First-principles data

1. amorphous InGaZnO4 (cooled at 270 K/ps), O atom (bonded to 1 In, 1 Ga and 1 Zn; to 2 In and 1 Ga without the defect; 2.52 Å from the defect) at an O vacancy (charge +2; the missing O was bonded to 1 In and 3 Zn; nearest metals Zn at 1.9 Å, Zn at 2.1 Å, In at 2.6 Å, Zn at 2.9 Å and Ga at 3.3 Å): LAK on r²SCAN geometries (remark: such values missed their lab check; a learned potential made the glass; includes a lasting rearrangement of the glass; the sign means little, as η is near 1) ¹⁷O quadrupole coupling C_Q (eQV_zz/h) 4.83 MHz
2. amorphous SiO₂ with 4.1×10¹⁴ OH/cm², reaction C4H12NSi* + H2O → C4H13NOSi + H* at a full inhibitor layer of bis(dimethylamino)dimethylsilane (bound by SiMe2(NMe2)2 + H* → SiC4H12N* + C2H7N; 2.1 per nm²), at a gas pressure of 10 Pa, in a 1.45 nm² simulation cell: transition-state theory on ωB97M-V//r²SCAN+rVV10 (remark: r2SCAN+rVV10 missed its lab check on layers' densities and losses; one patch of a glass that a learned potential made; the loss may only thin the layer; the slab has a lower form) log10(r_net / s⁻¹) per site at 150 °C, competing reactions neglected -12.5, log10(r_net / s⁻¹) per site at 250 °C, competing reactions neglected -10.2, log10(r_net / s⁻¹) per site at 350 °C, competing reactions neglected -8.6, log10(r_net / s⁻¹) per site at 450 °C, competing reactions neglected -7.4
3. clean Ru(0001), reaction Ru(EtCp)(dmpd) → C14H19Ru* + H* (by C-H scission; Ru(EtCp)(dmpd) = (2,4-dimethylpentadienyl)(ethylcyclopentadienyl)ruthenium) at a full inhibitor layer of acetylacetone (enol) (bound by Hacac → C5H7O2* + ½ H2; 2.5 per nm²), 1.57 nm² supercell: optB88-vdW//r²SCAN+rVV10 (remark: not checked against measurements; the inhibitors move aside, over an unknown barrier) saddle-point energy relative to the isolated reactants 0.54 eV, activation energy from the adsorbed state 1.71 eV, ΔE_TS = E_TS(with inhibitor) − E_TS(without inhibitor), best site on each surface 1.59 eV, reaction energy to the adsorbed products, relative to the separated reactants 0.10 eV
4. wurtzite gallium nitride, Re_Ga center, net spin moment: 1 μB for charge +3, 2 μB for charge +2: DFT-r2SCAN (remark: such energies were too low in their lab check) vertical luminescence energy for conduction-band electron capture, initial defect charge +3 1.76 eV, vertical photoionization energy for hole emission from charge state +3 0.61 eV
5. reaction MoOCl4(g) + 2 CH3OH(g) → Mo(s) + 2 HCHO(g) + 1/2 O2(g) + 4 HCl(g): r²SCAN+rVV10//rev-vdW-DF2 (remark: this method missed its lab check, putting depositions too far uphill) reaction energy from total electronic energies 5.83 eV, thermodynamic driving force as ΔG of reaction at 200 °C, each gas at 1 bar 3.04 eV, thermodynamic driving force as ΔG of reaction at 300 °C, each gas at 1 bar 2.57 eV, thermodynamic driving force as ΔG of reaction at 400 °C, each gas at 1 bar 2.10 eV
6. isolated slab with 8 metal-atom layers built from bulk P21/c HfO₂ in the (111) orientation, H₂O adsorbed on both faces, 4 per 49 Å² on each: one-shot HSE06 on r²SCAN+rVV10 orbitals and geometries (remark: this method missed its lab check; sensitive to the arrangement of H; the k-mesh can miss a band edge) depth of the bulk valence band maximum below the average of the two surface vacuum levels 7.05 eV